Computed values

crystal  symmetry  system  method  result
orthorhombic Cu2ZnSiS4  -  -1.2% biaxial strain parallel to (001)  PBEsol  first-shell S bond distance (max.) 2.333 Å; out-of-plane strain normal to (001) 0.783 %
Na6AsPS4Se4  P1  -  PBEsol  first-shell S bond distance (max.) 2.199 Å
Cd2ZnSSe2  Cm  -1% biaxial strain parallel to (100)  r2SCAN  first-shell S bond distance (max.) 2.558 Å; out-of-plane strain normal to (100) 1.158 %
demicheleite-(Cl) (BiSCl)  -  -  r²SCAN+D3(BJ)  first-shell S bond distance (max.) 2.711 Å
K2MnS2  Ibam  +0.8% uniaxial strain along [100]  PBEsol  first-shell S bond distance (max.) 2.406 Å; average strain perpendicular to the loading direction -0.277 %
Ba2YGaS5  Cmc21  -  PBEsol  first-shell S bond distance (max.) 2.676 Å
In6TeSe2S3  Cm  uniaxial strain ∥ [100]: -2.4%  PBE+D3(BJ)  first-shell S bond distance (max.) 2.571 Å; average strain perpendicular to the loading direction 0.705 %
CdHgSSe  Pmm2  +2.4% biaxial strain in the (001) plane  r2SCAN  first-shell S bond distance (max.) 2.599 Å; out-of-plane strain normal to (001) -3.749 %